Simulation summary

AgCuScAlS$_4$ (I$\bar{4}$, No. 82) by r2SCAN+D3(BJ) => static dielectric constant ε$_0$ 9.1
CsNa2H3 (Immm) by r2SCAN meta-GGA => atomic volume 19.6 Å³/atom